Calculations on Cd2ZnS2Se in I-4m2 (-0.5% biaxial strain in the (001) plane) with WC yield a volume of 23.7 Å³ per atom.